compound  functional  remark  energy of adsorption from the free atom (negative for stable adsorption) [eV]
single Na adatom on Si(100)-(2×1), with one OH and one H on each dimer, and every OH on the same side of the row  r²SCAN+rVV10  this method missed its lab check on metal adatoms; may depend on the cell and k-mesh  -1.818
isolated Pd adatom on 2 ML of pseudomorphic Pd on W(110)  DFT (PBEsol)  the same calculation in r2SCAN+rVV10 missed its lab check on metal adatoms; the added element's arrangement is assumed  -3.521
isolated Ta adatom on single-layer WS2  r²SCAN+rVV10  this method missed its lab check on metal adatoms; the adatom is metastable, as it's lower once it enters or rearranges the surface  -2.349
a single Cr adatom on θ-TaN(0001), with a full layer of NH in the places of the next N  rev-vdW-DF2  the same calculation in r2SCAN+rVV10 missed its lab check on metal adatoms; an idealized termination  -2.672
single Na adatom on clean Ge(100)-p(2×2) with buckled dimers  HSE06+D3(BJ)//r²SCAN+rVV10  the same calculation in r2SCAN+rVV10 missed its lab check on metal adatoms; it lies within the top layers, so is no ordinary adatom; may depend on the cell and k-mesh  -2.013
one Mo adatom on the Ag(111) surface biaxially compressed by 3%  r²SCAN+rVV10  this method missed its lab check on metal adatoms  -1.834
a single Na adatom on Pt(100)  DFT (PBEsol)  the same calculation in r2SCAN+rVV10 missed its lab check on metal adatoms  -3.196
single W adatom on the Cu_0.75Ge_0.25 top layer of Cu(100)  DFT (PBEsol)  the same calculation in r2SCAN+rVV10 missed its lab check on metal adatoms; the adatom is metastable, as it's lower once it enters or rearranges the surface; functionals disagree on its spin; the added element's arrangement is assumed  -4.030
a single Hf adatom on Mo(100)  DFT (PBEsol)  the same calculation in r2SCAN+rVV10 missed its lab check on metal adatoms; probably depends on the cell's size  -7.662
single Nb atom adsorbed on clean WC(0001) with W as the outermost layer  r²SCAN+rVV10  this method missed its lab check on metal adatoms  -5.785
a single Co adatom on two layers of pseudomorphic Cu on Ru(0001)  DFT (PBEsol)  the same calculation in r2SCAN+rVV10 missed its lab check on metal adatoms; the added element's arrangement is assumed  -3.428
F/Rh(111) (single adatom)  r²SCAN+rVV10  not checked against measurements; the slab's magnetism may be an artefact  -3.730
O/Zr(0001) (single adatom)  RPBE  not checked against measurements; the program warned about an electronic state; the slab's magnetism may be an artefact  -8.477
Ag/Ir(100) (single adatom)  DFT (PBEsol)  the same calculation in r2SCAN+rVV10 missed its lab check on metal adatoms  -3.446
single Hf atom adsorbed on monolayer 1T-SnS2  DFT (PBEsol)  the same calculation in r2SCAN+rVV10 missed its lab check on metal adatoms  -7.252
individual Bi atom on an uncovered GaAs(110) substrate  HSE06+D3(BJ)//r²SCAN+rVV10  the same calculation in r2SCAN+rVV10 missed its lab check on metal adatoms  -2.027
a single Al adatom on 4H-SiC(0001), with one H on each top Si atom  rev-vdW-DF2  the same calculation in r2SCAN+rVV10 missed its lab check on metal adatoms  -0.402
single Mo adatom on the Al_0.75W_0.25 top layer of Al(111)  r²SCAN+rVV10  this method missed its lab check on metal adatoms; the adatom is partly embedded, or the surface buckles under it; the added element's arrangement is assumed  -3.752
individual B atom on an uncovered TiC(100) substrate  RPBE  not checked against measurements  -5.155
individual C atom on an uncovered NiAl(110) substrate  RPBE  not checked against measurements  -6.169
a single P adatom on Re(0001)  r²SCAN+rVV10  not checked against measurements  -5.431
V monomer on bare TiN(100)  r²SCAN+rVV10  this method missed its lab check on metal adatoms; the program warned about an electronic state  -2.283
single W adatom on monolayer h-BN under 1.5% of biaxial tension  rev-vdW-DF2  the same calculation in r2SCAN+rVV10 missed its lab check on metal adatoms; functionals disagree on its spin  -0.443
isolated Pt adatom on single-layer MoTe2  DFT (PBEsol)  the same calculation in r2SCAN+rVV10 missed its lab check on metal adatoms  -3.998